amorphous SiO2 with 4.1 OH groups/nm², C atom (in a molecule with no bond to the surface; bonded to 2 H, C and I) of intact adsorbed EtI, surface coverage 0.69 nm⁻²
functional: PBEsol ΔSCF on r²SCAN+rVV10 geometries
remark: its lab check passed, but had no case like this; one small patch, and a learned potential made the glass; the surface is metastable, as it has a lower form
core-level C 1s binding energy (from the vacuum level of the adsorbate-free surface, calibrated to one measured line): 291.00 eV